DFT results

reaction Rh(MeCp)(chd)* → Rh(cyclo[C(CH2)CHCHCHCH])(chd)* + H* on Rh(111) precovered with 7.6 O per nm², 1.57 nm² cell, chd: 1,3-cyclohexadiene
functional: harmonic transition-state theory on optB88-vdW//rev-vdW-DF2
remark: the same calculation in rev-vdW-DF2 missed its lab check on clean surfaces' barriers; includes a transfer of charge that depends on the cell, and is probably overstated; the layer has a lower arrangement that the search missed; the barrier may be too high, as the path starts above the reactants' lowest state; the layer rearranges into a higher form than its reference, and a lower one may exist; the search may have missed a lower arrangement of the layer; may be too fast, as any rise to the separated fragments isn't counted
log10 of the forward rate coefficient in s⁻¹ at 200 °C: 1.1
log10 of the forward rate coefficient in s⁻¹ at 300 °C: 3.0
log10 of the forward rate coefficient in s⁻¹ at 400 °C: 4.4